Simulation summary

| formula | symmetry | system | method | remark | result |
|---|---|---|---|---|---|
| Y2AlGaO6 | R3 | - | DFT (PBEsol) | - | electron band mass 0.42 m₀ |
| GaAlN2 | #156 | - | PET-OMAD-S (machine-learned potential) | - | lowest zone-center optical phonon frequency (negative if imaginary) 173.3 cm-1 |
| GeSb2Se4 | #160 | - | rev-vdW-DF2 | - | atomic volume 26.0 Å^3/atom |
| cubic perovskite CsCdF3 | Pm-3m | +2% biaxial strain in the (001) plane | DFT (PBEsol) | doubtful | directionally averaged hole effective mass (harmonic mean) 0.962 m₀ |
| HfZrO4 | #14 | (001)-plane biaxial strain: -1.5% | WC | - | theoretical lowest direct bandgap 3.581 eV |
| Ni4SiGe3 | #6 | +2% (001) biaxial strain, out-of-plane dimension fixed | PET-OMAD-S (machine-learned potential) | - | strain energy 11.06 meV atom⁻¹; ⟨σ∥⟩ (tension positive) 6.599 GPa |
| C49 TiSi2 | - | applied [100]–[010] shear of +4.5% | PET-MAD-S 1.6 (machine-learned potential) | - | strain energy 10.12 meV atom⁻¹; shear component of the stress tensor 5.050 GPa |
| Ta4Nb4SiCN4 | #21 | - | DFT (PBEsol) | - | length of lattice vector a 6.307 angstrom; unit-cell parameter b 8.854 angstrom; lattice constant c 6.409 angstrom; ρ 11.06 g cm⁻³; mean nearest-neighbour distance 2.138 angstrom |